DFT results

r²SCAN predicts that interstitial hydrogen in low-density amorphous InGaZnO4 (5.24 g/cm³) (model 4 (168 atoms/cell)) (remark: a learned potential made the glass; the activation energy is too high, to judge by measurements) has a long-range Em from the lowest-energy site in the +1 charge state of 1.28 eV.